Computed values

A K-for-Cd substitution in cubic CdMg3Te4 (space group P-43m, no. 215) (an ordered alloy) was studied in DD-RSH-CAM, where its minimum K–Te interatomic distance in charge state +2 equals 3.12 Å, its displacement of K from the lattice site in charge state +2 equals 1.17 Å, its minimum K–Te interatomic distance in charge state +1 equals 3.29 Å, its displacement of K from the lattice site in charge state +1 equals 0.79 Å, its minimum K–Te interatomic distance in charge state 0 equals 3.22 Å and its displacement of K from the lattice site in charge state 0 equals 0.46 Å.